DFT results

| formula | space group | method | max. clamped EO coefficient rij [pm/V] | clamped n³r along the optimal direction [pm/V] | maximum clamped n³r/ε (ε along the applied field) [pm/V] |
|---|---|---|---|---|---|
| PbLaOF3 | R3m | at 0 K, r2SCAN | 8.92 | 54.2 | 3.10 |